DFT results

- Ti3Sn (space group Pmmn): r2SCAN (remark: doubtful) λ 0.828, electron mean free path at room temperature 1.486 nm
- Zr4BN3 (space group Pm-3m, #221): PBEsol λ 0.526, electron mean free path at room temperature 6.976 nm
- Mo6NbTi (space group Amm2, #38): r2SCAN λ 0.284, electron mean free path at room temperature 13.99 nm
- Co2MoB4 (space group Immm, #71): r2SCAN λ 0.181, electron mean free path at room temperature 14.65 nm
- PdTeSe (space group Pmn2_1, #31): PBEsol λ 0.753, electron mean free path at room temperature 3.627 nm
- RhMoV6 (space group Cmmm, #65): r2SCAN λ 0.430, electron mean free path at room temperature 6.092 nm
- MoTi3 (space group Immm, #71), in the V3Mo lattice: PBEsol λ 1.100, electron mean free path at room temperature 1.965 nm
- Ru3TiSc2Si3 (space group Amm2, #38): r2SCAN λ 0.378, electron mean free path at room temperature 4.384 nm
- Al4Co (space group I4/mmm, #139), sheared by +3.38% between the [110] and [001] axes: PBEsol λ 0.327, electron mean free path at room temperature 12.42 nm
- ordered LaSe0.75S0.25 (space group Pm-3m, #221), in the Y4Se3S lattice: PBEsol λ 0.350, electron mean free path at room temperature 10.31 nm
- Zr3CdN (space group Pmmm, #47), in the MgZr3N lattice: r2SCAN λ 0.373, electron mean free path at room temperature 4.676 nm
- MoWNbSi6 (space group Fmm2, #42): r2SCAN λ 0.236, electron mean free path at room temperature 11.16 nm